{"compound": "Na3NbS4", "space_group": "Fdd2", "system": "(100) surface, S termination above half a layer of S and S, from the bulk band edges", "method": "DFT-r2SCAN", "conduction band minimum below the vacuum level [eV]": 3.99}
{"compound": "BeP2", "space_group": "C2/c", "system": "carbon on the phosphorus site, crystallographic site 8f, atomic coordinates (0.17, 0.06, 0.92)", "method": "r2SCAN with HSE06 band edges", "unpaired electron number in the q = 0 state": 1, "unpaired electron number in the q = -1 state": 0.00}